Q: What does r2SCAN+rVV10 give for a surface Mo atom (bonded to 2 O and 10 Mo, and to O of the adsorbate; 1.1 Å below the adsorbate-free surface's top heavy atom) beside intact adsorbed AlMe2(OiPr) on O-covered Mo(110) (0.50 ML, threefold sites, 2×1) (coverage 0.89 per nm²) (remark: at best metastable, as a reacted form is lower)?
A: The min. Mo-O bond distance is 2.04 Å, the longest Mo–O bond is 2.17 Å, the shortest Mo–Mo bond length is 2.56 Å, the maximum Mo–Mo bond length is 3.20 Å and the substrate–adsorbate bond distance d(Mo–O) is 2.29 Å.